the gas-phase dissociative electron attachment e⁻ + GaMe2Br → GaMe2 + Br⁻ was studied in ωB97M-V//ωB97X-D3(BJ) (remark: not checked against measurements), where its thermochemical threshold energy at 0 K equals 0.82 eV.
Within rev-vdW-DF2, the surface reaction SiF* + H* → HF* + Si* on the Si-terminated tetragonal WSi2(112) surface is found to have a F-Si distance in the transition state (breaking bond) of 2.11 Å, a F-H distance in the transition state (forming bond) of 1.11 Å, a magnitude of the transition state's imaginary frequency (rigid slab) of 514 cm-1, a net Bader charge on the adsorbate in the transition state of 0.08 e and a zero-point correction to the forward barrier of -0.09 eV.
Within r2SCAN on r2SCAN+rVV10 geometries, Al_Hf at the 180° domain wall on (100) in polar orthorhombic HfO2 (space group Pca2_1) (same tetragonal distortion in both domains, no polar-layer offset, q = -1, defect at nonpolar parent coordinates (0, 0, 0), 51 Å² of DW per defect) (remark: not checked against measurements; the fixed cell favours places midway through a step; uncorrected for its images' field, which can attract the wall) is found to have a binding energy to the wall (positive if they attract) of 0.066 eV.
A Zn–F defect pair (Zn(Si)–F(i)) in diamond cubic elemental silicon [Fd-3m] (charge -1, atom: Si with 3 Si at 2.31 to 2.34 Å, 1 Zn at 2.33 Å and 1 F at 2.94 Å, 2.3 Å from the defect) was studied in PBEsol ΔSCF on r2SCAN geometries (remark: such values missed their lab check; one k-point can split like atoms by about 0.3 eV; the frozen core may make Si's shifts 10 to 20% too large), where its core-level Si 2p binding-energy shift (relative to the perfect crystal) equals -0.99 eV.
an isolated pair of neutral Br and Tc atoms (lowest electronic state found, head-on collision, by centre-of-mass energy) was studied in scalar-relativistic LDA (remark: not checked against measurements), where its distance of closest approach (at 1 eV) equals 1.766 Å, its distance of closest approach (at 3 eV) equals 1.707 Å, its distance of closest approach (at 10 eV) equals 1.573 Å, its distance of closest approach (at 30 eV) equals 1.374 Å, its distance of closest approach (at 100 eV) equals 1.123 Å and its distance of closest approach (at 300 eV) equals 0.884 Å.
the reaction OCHNCHO* → CHNCHO* + O* on Cu(111) was studied in harmonic transition-state theory on r2SCAN+rVV10//rev-vdW-DF2 (remark: the same calculation in rev-vdW-DF2 missed its lab check on barriers), where its log10 of the forward rate constant in s⁻¹ (200 °C) equals -10.5, its log10 of the forward rate constant in s⁻¹ (300 °C) equals -6.4, its log10 of the forward rate constant in s⁻¹ (400 °C) equals -3.5 and its log10 of the backward rate constant in s⁻¹ (300 °C, per site at unit coverages) equals 7.8.
Within RPBE, a 6-atom Co cluster on TiN(111), with a full layer of O in the places of the next N (lowest form found, unreacted with the surface) (remark: the same calculation in r2SCAN+rVV10 missed its lab check; rests on an intact structure that is metastable against reacting with the surface; an idealized termination) is found to have an energy to split into adsorbed clusters of 3 and 3 atoms of 1.49 eV.
Within DFT (PBEsol), chlorine at the coincidence-lattice interface of rhodium (111) with the nitrogen-terminated (111) face of TiN (Γ = 1/1.00 atoms/nm², 16:13 interface supercell, twisted by 13.9°, TiN lattice strained -0.4% and -0.4%) (remark: not checked against measurements; an idealized interface, with no sites tried inside the TiN) is found to have a segregation energy from a substitutional site in bulk Rh (negative if bound) (most stable site) of -1.36 eV.
Within r2SCAN ΔSCF on r2SCAN+rVV10 geometries, a surface Ru atom (bonded to H and 9 Ru, and to C of the adsorbate; level with the adsorbate-free surface's top heavy atom; one of 3 alike) beside reacted GaEt3 (split into C2H5Ga (on Ru) and 2 × C2H5 (on Ru)) on clean Ru(0001) surface (surface concentration Γ = 0.99 nm⁻²) (remark: its lab check passed, but had no case like this; other products may be lower) is found to have a core-level Ru 3d5/2 binding energy (from the Fermi level, calibrated to one measured line) of 279.76 eV, a core-level Ru 3d5/2 binding-energy shift (relative to the substrate's own line) of -0.23 eV, an initial-state part of the Ru 3d5/2 shift (relative to the substrate's own line) of -0.19 eV and a final-state (screening) part of the Ru 3d5/2 shift (relative to the substrate's own line) of -0.04 eV.
the aqueous conversion of [Co(C2H2N3)(H2O)5]⁺ (octahedral, quartet, ligand bound by 1 ring N) to [Co(C2H2N3)(H2O)4]⁺ (trigonal bipyramidal, quartet, ligand bound by 1 ring N) (balanced by liquid water; ligand, in any protonation state: 1,2,4-triazole) was studied in PBE0-D3(BJ)/SMD//B3LYP-D4 with no outer waters (remark: not checked against measurements), where its standard Gibbs energy change at 25 °C equals 9.3 kJ/mol.
gaseous IrFCl3⁻ (anion of: trichlorofluoroiridium) was studied in ωB97M-V//ωB97X-D3(BJ), where its ground-state spin multiplicity equals 3.
Within r2SCAN ΔSCF, an O atom (neighbours Zn at 1.94 Å (which has 4 O), Zn at 2.05 Å (4 O), In at 2.16 Å (6 O), In at 2.33 Å (6 O)) in amorphous In-Zn oxide (In:Zn = 2:1) (defect-free, quenched sample 1) (remark: not checked against measurements; a learned potential made the glass) is found to have a core-level O 1s binding-energy shift (relative to its element's mean in the defect-free film) of 0.16 eV.